Calculated properties

At the r²SCAN level, TiAl (space group P4/mmm) (L10 structure, in shear on (110) along [1-10], other stresses relaxed) (remark: run without spin, though a magnetic state lies lower at the highest stress) shows an interatomic distance of the most elongated Ti-Al neighbor pair at 0% applied shear strain of 2.842 Å, an interatomic distance of the most elongated Ti-Al neighbor pair at 1.4% applied shear strain of 2.852 Å, an interatomic distance of the most elongated Ti-Al neighbor pair at 3.5% applied shear strain of 2.868 Å, an interatomic distance of the most elongated Ti-Al neighbor pair at 7% applied shear strain of 2.898 Å, an interatomic distance of the most elongated Ti-Al neighbor pair at 10.5% applied shear strain of 2.929 Å and an interatomic distance of the most elongated Ti-Al neighbor pair at 14% applied shear strain of 2.963 Å.